- ZnZr2Si2As2 (001) (P-4m2): DFT-PBEsol γ_surf 1.07 J m-2
- WV2C3 (P6_3/mmc): DFT-PBEsol shear modulus 263 GPa, tensile modulus 630 GPa
- BaKRb4 (P4/mmm): DFT-r2SCAN theoretical density 1.67 g cm⁻³, energy relative to competing phases 45 meV atom⁻¹, cohesive energy per atom 0.94 eV atom⁻¹, DOS(EF) 0.91 per eV per atom
- IrReW6 (Pm-3): DFT-r2SCAN TDDFT absorption depth at 30.4 nm 15.9 nm, TDDFT absorption depth at 58.4 nm 4.4 nm, reflectivity at 30.4 nm (TDDFT) 0.61 %, reflectivity at 58.4 nm (TDDFT) 39.9 %
- TiLi2S3 (C2/m): DFT-r2SCAN shear modulus 37 GPa, tensile modulus 90 GPa
- Bi3SnLi (R-3m): HSE06, intrinsic part, bands filled at 300 K spin Hall conductivity σSH from the HSE06 hybrid functional 558 ħ/e S/cm, σSH (HSE06, spin ∥ spin current) 125 ħ/e S/cm
- Ni2BeSi2 (P-3m1): DFT-PBEsol bulk modulus B0 184 GPa
- CoPdCu2 (P-6m2), pair: Cu Pd: a learned potential minimum ΔE_swap for one atom pair (MLIP energies and geometries, no DFT relaxation) -0.43 eV, lowest alternative site-ordering energy with the crystal as zero, by MLIP on cells optimised with the MLIP and not DFT (smallest cells, or any cell when clearly below zero) -59 meV atom⁻¹
- HfTaAl6 (P4/mmm), (112) surface: DFT-r2SCAN γ_surf 1.74 J m-2
- MgAl2Te4 (I4/m): HSE06+D3 calculated minimum direct energy gap 1.96 eV, calculated band gap including spin-orbit coupling 1.79 eV, theoretical density 4.74 g cm⁻³, energy relative to competing phases 81 meV atom⁻¹
- La4Ge3 (411) (I-43d): DFT-r2SCAN γ_surf 1.06 J m-2
- LuBO3 (11-28) (P-62c): DFT-r2SCAN γ_surf 1.09 J m-2
- GaOsReGe2 (I4mm): r2SCAN+rVV10 bulk modulus B0 223 GPa
- Ga3ZnKP4 (P3m1), temperature: 300: DFT-HSE06 lattice part of the thermal conductivity parallel to c at room temperature (Boltzmann transport theory, HSE06 hybrid DFT) 2.47 W/m·K
- MnSi6C5N2 (Pnnm): DFT-r2SCAN formation energy from the elements -0.49 eV atom⁻¹
- Ga2MgLi4 (R-3m): DFT-r2SCAN net spin moment 0.00 Bohr magnetons per atom
- WB2S4 (P3m1): r2SCAN+rVV10 theoretical density 5.07 g cm⁻³, energy relative to competing phases 14 meV atom⁻¹, cohesive energy per atom 5.42 eV atom⁻¹
- V7InO18 (C2): r2SCAN+U shear modulus 22 GPa, tensile modulus 56 GPa
- Zr6ON2 (Pnnm), (213) surface: DFT-r2SCAN workfunction 3.15 eV
- Hf6Ni5Sb8 (I-4): DFT-r2SCAN bulk modulus B0 126 GPa
- AlZn4Cu5 (R-3m): DFT-r2SCAN ρ(300 K) for 8 nm × 8 nm wire from r2SCAN 12.4 uOhm cm
- AlSiCN (Pmc2_1): DFT-r2SCAN formation energy from the elements -0.94 eV atom⁻¹
- Ag2O3 (Fdd2): r2SCAN+rVV10 calculated E_gap 0.71 eV
- FeCsO4 (Pnma): r2SCAN+U formation energy from the elements -0.89 eV atom⁻¹
- Na6BP3O8 (Imm2): r2SCAN with independent particles and HSE06's gap, at long wavelengths static birefringence Δn (IPA) 0.379, long-wavelength refractive index (IPA) 1.86
- InAc2Ge2 (310) (P4/mbm): DFT-PBEsol γ_surf 0.89 J m-2
- Bi6Sn5 (R-3m): r2SCAN, from the Fermi surface average Drude plasma frequency 7.01 eV
- NiCrMo2Si6P12 (P31m), temperature: 300: Boltzmann equation in PET-MAD, on a structure that the potential relaxed and DFT didn't mean LTC at room temperature (phonon Boltzmann equation, machine-learned force field) 3.97 W/m·K, maximum directional lattice thermal conductivity κ_lat at room temperature (BTE with MLIP force constants) 5.44 W/m·K, lattice contribution to the thermal conductivity at room temperature, minimized over direction (Boltzmann equation, ML interatomic potential) 1.03 W/m·K, κL anisotropy (max/min) at room temperature from the phonon BTE with an ML potential 5.29, mean phonon thermal conductivity κph at room temperature for isotopically pure material (Boltzmann transport, machine-learned force field) 4.04 W/m·K, MLIP-BTE average phonon linewidth normalized by frequency at room temperature 1.13 %
- ZnAgPd2 (103) (P4/mmm): DFT-r2SCAN workfunction 4.48 eV
- Ru2Y5O12 (C2/m): Boltzmann equation in r2SCAN wave-like tunneling fraction of the lattice thermal conductivity at room temperature from the Boltzmann transport equation with r2SCAN 4.55 %, r2SCAN BTE mode-averaged phonon linewidth normalized by frequency at room temperature 1.38 %
- LuS2 (001) (Pnma): r2SCAN+rVV10 (remark: perhaps lowered by a distortion) γ_surf 0.70 J m-2
- BaMo3S3 (P63/m): DFT-r2SCAN cell volume per atom 20.7 A^3/atom